First-principles data

Formula & Symmetry & System & Method & Remark & Result \\
\hline
tetragonal dizirconium silicide & I4/mcm, tetragonal & Si-site Pd (Pd_Si), substituted fraction x = 1/8 & r²SCAN & - & lattice constant a 6.618 Å; lattice constant c 5.350 Å; mean distance from the doped site to its 10 nearest neighbours 2.824 Å; change in volume per atom 0.645 % \\
monoclinic SrAl6HfO12 & C2, monoclinic & neutral missing Al atom (v_Al) (site 4 of 4), 40-site supercell & r²SCAN & - & net spin moment of the cell 3 μB; largest spin moment on one atom 0.455 μB \\
monoclinic Mg7CuSi4 & Cm, monoclinic & intermediate pair & PBEsol & doubtful: the reference from which the result counts may be unsound & interaction energy of the pair (negative for attraction) 0.682 eV \\
CdHg4Zn3Te8 & Cmm2 & neutral Hg interstitial, 32-atom cell, from the pure elements & LDA & doubtful: it includes the strain energy of another functional's geometry & formation energy 1.27 eV \\
rhombohedral MgScPd4Sn2 & R-3m, rhombohedral & neutral missing Sn atom (v_Sn), 32-site supercell & r²SCAN & - & mean outward shift of the defect site's first shell of neighbours -0.002 Å; largest shift of a host atom 0.059 Å \\
monoclinic SbSeO & C2, monoclinic & - & PBEsol & - & hole mass (harmonic mean over directions) 0.630 m_e \\
Hf2TiSiGe & Cm & - & r²SCAN & - & density 9.453 g/cm³; mean distance to the nearest neighbour 2.562 Å; lattice constant a 10.92 Å; lattice constant b 3.785 Å; lattice constant c 9.758 Å; β of the conventional cell 118.3 ° \\
tetragonal Ta2AuAl & P4mm, tetragonal & (110)-oriented surface, slab thickness = 10.1 Å & PBEsol & - & density of states within about 0.2 eV of the Fermi level 0.672 states/eV per atom \\
ZrSe2 & P63mc & sheet, 4 layers & LDA & doubtful: the gap is so narrow that the bands may be inverted & mean electron effective mass 0.37 m_e \\
hexagonal cadmium(II) oxide & P63/mmc, hexagonal & (11-20)-oriented surface, slab thickness = 9.6 Å & PBEsol & - & electron affinity 5.19 eV \\
tetragonal Zr2Si2TeSe & P4mm, tetragonal & - & r²SCAN & - & lattice constant a 3.632 Å; lattice constant c 9.508 Å \\
rhombohedral Ti2Co3Ir & R-3m, rhombohedral & - & r²SCAN-L & - & density of states within about 0.4 eV of the Fermi level 1.427 states/eV per atom \\